First-principles data

[PBEsol ΔSCF on r²SCAN+rVV10 geometries] pristine (10-10)-oriented slab of wurtzite-phase ZnO, surface O atom (bonded to 2 Zn, and to Cl of the adsorbate; level with the adsorbate-free surface's top heavy atom) beside reacted ClF3 (split into ClF2 (on O and Zn) and F (on Zn)), surface concentration Γ = 0.75 nm⁻² (remark: its lab check passed, but had no case like this; other products may be lower; less sure, as electrons probably drifted into a level that the hole pulls down): core-level O 1s binding energy (from the vacuum level of the adsorbate-free surface, calibrated to one measured line) = 538.43 eV, core-level O 1s binding-energy shift (relative to the substrate's own line) = 2.82 eV